Crystal & Symmetry & Functional & Result \\
\hline
Cr2 Ru1 & Fd-3m & WC & density of states within about 0.2 eV of the Fermi level 0.773 states/eV per atom \\
Fe1 Rh6 Ta1 & P4/mmm & GGA-PBEsol & net magnetic moment 0.45 μB per atom \\